Computed values

compound, space group, case, method, remark, surface energy [J/m2]
Mg-Ga-Al compound Mg6Ga5Al, Immm, "(0 0 1) surface, film thickness 19.2 Å", r²SCAN+D3(BJ)+SOC, doubtful: it includes the strain energy of another functional's geometry, 0.93
Mg-Ti-Ir-Ga compound MgTiIrGa, F-43m, "(1 1 0) surface, film thickness 10.9 Å", MACE-MPA-0+D3(BJ) (machine-learned potential), -, 2.07
CaAuIn, Pnma, "(100) surface, 3.6 Å film", HSE12, doubtful: it includes the strain energy of another functional's geometry, 0.81
ZrTiPt2Si2, R3m, "(11-20) surface, 8.4 Å film", r²SCAN+SOC, doubtful: it includes the strain energy of another functional's geometry, 2.17
(11-20) ZnCaSbH surface, R3m, film thickness 4.3 Å, GGA-PBEsol, -, 0.52
nickel niobium oxide (NiNbO4), C2/m, "(0 0 1) surface, film thickness 12.2 Å", GGA-PBEsol, doubtful, 0.81
Ni-Cu-Al compound NiCu2Al2, Cm, "(0 1 0) surface, film thickness 5.3 Å", HSE, doubtful: it includes the strain energy of another functional's geometry, 1.71
RuNi2Cu, R3m, "(11-20) surface, 6.4 Å film", r²SCAN, -, 2.29